DFT results

| crystal | symmetry | functional | bulk modulus [GPa] |
|---|---|---|---|
| Ta4NbMo3 | Pmmm, #47 | r2SCAN | 224 |